Within PW91, ordered RbCsSe1.5S1.5 (Cm, #8) is found to have a volume of 36 Å³ per atom.